LaFeN2 [No. 152]
functional: MACE-MPA-0 (machine-learned potential)
elastic constant C44: 63.04 GPa
Poisson's ratio (Hill average): 0.314
longitudinal speed of sound in a polycrystal: 5.476 km/s
transverse speed of sound in a polycrystal: 2.854 km/s
elastic Debye temperature: 394.2 K

CdCrSi4O10 [P4/ncc]
functional: hybrid DFT (HSE06)
elastic constant C44: 19.69 GPa
largest spin moment on one atom: 3.277 μB
Poisson's ratio (Hill average): 0.349
longitudinal speed of sound in a polycrystal: 6.824 km/s
transverse speed of sound in a polycrystal: 3.288 km/s
elastic Debye temperature: 469.9 K